Computed values

We ran DFT (LDA) on rhombohedral tin selenide Sn5Se6 (R-3m) ((0001)-plane biaxial strain: +1%) and found that its density of states N(E) averaged over approximately EF ± 0.4 eV is 0.458 states/eV per atom.

When Rb2MoWCl12 (R-3m) (+1.5% biaxial strain in the (0001) plane) is calculated with DFT (r2SCAN) (remark: doubtful: the average over energy may be far from the value at the Fermi level itself, and can even change the other way), the density of states N(E) averaged over approximately EF ± 0.4 eV is 0.461 states/eV per atom.

We ran SCAN on trigonal Co-Ag-Cu-Sn compound CoAg2Cu3Sn6 (P3m1) and found that its density of states N(E) averaged over approximately EF ± 0.4 eV is 0.406 states/eV per atom.

When monoclinic Co-Pt compound CoPt3 (C2/m) (parallel (FM) spin order) is calculated with SOGGA11, the density of states N(E) averaged over approximately EF ± 0.4 eV is 1.259 states/eV per atom, the degree of spin polarisation around EF is -28.43 % and the maximum spin magnetic moment on a single atom is 1.993 Bohr magnetons. Experiment gives CoPt3 (L1_2 ordered, Pm-3m) an ordered moment of 1.64 μB (for Co, bulk, chemically ordered, polarized neutron scattering).